Calculated properties

(010)-oriented monoclinic HfO2 between two (001)-oriented TiN electrodes, O atom (bonded to 3 Hf at 2.12 to 2.18 Å and 1 Ti at 2.25 Å; 5.1 Å from the defect's centre; 2.2 Å into the monoclinic HfO2(010) from the electrode's outer plane) at an O vacancy (4.2 Å into the monoclinic HfO2(010) from the electrode's outer plane) in a stack by LAK ΔSCF on r2SCAN geometries (remark: atoms' shifts narrowly missed their lab check; one small model of the interface; the stack has a lower, rebuilt form; atoms move off their sites; the shift's zero is unsure by a few tenths of an eV) -> core-level O 1s binding-energy shift (relative to the mean line 3 to 5.5 Å from the metal in the monoclinic HfO2(010) without the defect) 0.40 eV